Computed values

amorphous In-Ga-Zn oxide (In:Ga:Zn = 2:1:1), O atom (bonded to 2 Ga and 2 Zn; 3.63 Å from the defect) at interstitial H (charge +1; as a hydroxyl; nearest metals Ga at 2.4 Å, Ga at 2.6 Å, Ga at 2.8 Å, In at 3.1 Å and Zn at 3.1 Å)
functional: HSE06 on r2SCAN geometries
remark: such values missed their lab check; a learned potential made the glass
quadrupole coupling C_Q of ¹⁷O: -3.25 MHz